Formula; Space group; Case; Method; Remark; Result
zinc-blende Ge0.5Si0.5; -; substitutional Cr impurity at the Si site; DD-RSH-CAM; "may be too deep; less sure for a partly filled d or f shell; this method missed its lab check"; "E(-1/0) - E_VBM 0.61 eV; E_CBM - E(-1/0) 0.40 eV"
interstitial O in amorphous In-Ga-Zn oxide (In:Ga:Zn = 1:3:6); -; at a site where it rests at charge 0 as a peroxide ion, with O bonded to Ga at 1.95 Å, Zn at 2.00 Å, Zn at 2.23 Å, and O bonded to In at 2.31 Å, In at 2.36 Å; r2SCAN; "a learned potential made the glass; not checked against measurements, and a related check on crystals missed; one site in one model; includes a lasting rearrangement of the glass"; E(-2/0) - E_VBM 0.46 eV
monoclinic ZrO2; -; substitutional Se impurity at the O site, in its lowest form at each charge; HSE06; not checked against measurements; "E(0/+2) - E_VBM 2.41 eV; linear pressure coefficient of ε(+2/0) − E_VBM -18 meV/GPa; ∂(E_CBM − ε(+2/0))/∂P 15 meV/GPa"
rutile SnO2; P42/mnm; N on O's site next to N on O's site, in its lowest form at each charge; r2SCAN; "its two charges lie on unlike sites or axes; not checked against measurements"; "E(0/+2) - E_VBM 0.99 eV; linear pressure coefficient of ε(+2/0) − E_VBM 0 meV/GPa; ∂(E_CBM − ε(+2/0))/∂P 53 meV/GPa"